First-principles data

compound, method, remark, result
interface between Cd(0001) and Sc2Si2O7(111), r2SCAN+rVV10, -, separation between the metal and substrate slabs 2.58 angstrom
NiTe2(0001) [P-3m1]/Si(111) [Fd-3m], r2SCAN+rVV10, -, minimum atom–atom distance between film and substrate 2.61 angstrom
Dy2O2Te(101) [I4/mmm]/Si(111) [Fd-3m], r2SCAN+rVV10, -, minimum atom–atom distance between film and substrate 1.72 angstrom
Fm-3m Pd(111) on P-3m1 HfS2(0001), r2SCAN+rVV10, this method failed a lab check: work of separation, work of separation W_sep 1.30 J/m²
Cr3C(001) [Pnma]/CaCrO4(110) [I4_1/amd], r2SCAN+rVV10, -, minimum atom–atom distance between film and substrate 1.79 angstrom; interface dipole -0.84 eV
Si(111) [Fd-3m]/HfSe2(0001) [P-3m1], r2SCAN+rVV10, -, minimum atom–atom distance between film and substrate 2.42 angstrom
interface between CuAu(101) and LaScO3(100), r2SCAN+rVV10 with HSE06 band edges, -, E_c − E_F at the interface 2.85 eV
P63/mmc PtSn(10-10) on Pmmn Cu3Sn(001), r2SCAN+rVV10, -, work of separation W_sep 2.25 J/m²; minimum atom–atom distance between film and substrate 2.74 angstrom; ΔΦ (film relative to the substrate) -0.12 eV